| Compound | Symmetry | System | Method | Remark | Result |
|---|---|---|---|---|---|
| LuCd3 | Cmcm | r2SCAN-relaxed structure, c < a < b | HSE06 + Boltzmann transport with a constant relaxation time | the same calculation in r2SCAN missed its lab check on Hall coefficients for a constant mean free path; the mean Hall coefficient's sign depends on the scattering that is assumed | ordinary weak-field Hall coefficient at 295 K (negative if electron-like) (field along a) -1.09 ×10⁻¹⁰ m³/C; ordinary weak-field Hall coefficient at 295 K (negative if electron-like) (field along b) -0.331 ×10⁻¹⁰ m³/C; ordinary weak-field Hall coefficient at 295 K (negative if electron-like) (field along c) -0.749 ×10⁻¹⁰ m³/C; ordinary weak-field Hall coefficient at 295 K (negative if electron-like) (averaged over directions) -0.722 ×10⁻¹⁰ m³/C |
| La3Al | Pm-3m | r2SCAN-relaxed structure | PBEsol + Boltzmann transport with a constant relaxation time | the same calculation in r2SCAN missed its lab check on Hall coefficients for a constant mean free path; the lattice has imaginary phonons at 295 K in one or more functionals | ordinary weak-field Hall coefficient at 295 K (negative if electron-like) -0.270 ×10⁻¹⁰ m³/C |
| Ni2Ge | Pnma | structure optimized with r2SCAN, axes chosen so that c > a > b | LAK + Boltzmann transport with a constant relaxation time | the same calculation in r2SCAN missed its lab check on Hall coefficients for a constant mean free path; the mean Hall coefficient's sign depends on the scattering that is assumed | ordinary weak-field Hall coefficient at 295 K (negative if electron-like) (field along a) 0.833 ×10⁻¹⁰ m³/C; ordinary weak-field Hall coefficient at 295 K (negative if electron-like) (field along b) -2.67 ×10⁻¹⁰ m³/C; ordinary weak-field Hall coefficient at 295 K (negative if electron-like) (field along c) 2.84 ×10⁻¹⁰ m³/C; ordinary weak-field Hall coefficient at 295 K (negative if electron-like) (averaged over directions) 0.333 ×10⁻¹⁰ m³/C |
| W2NiB2 | Immm | r2SCAN structure, axes a < b < c | LAK + Boltzmann transport with a constant mean free path | the same calculation in r2SCAN missed its lab check | ordinary weak-field Hall coefficient at 295 K (negative if electron-like) (field along a) 6.91 ×10⁻¹⁰ m³/C; ordinary weak-field Hall coefficient at 295 K (negative if electron-like) (field along b) -4.96 ×10⁻¹⁰ m³/C; ordinary weak-field Hall coefficient at 295 K (negative if electron-like) (field along c) 4.80 ×10⁻¹⁰ m³/C; ordinary weak-field Hall coefficient at 295 K (negative if electron-like) (averaged over directions) 2.25 ×10⁻¹⁰ m³/C |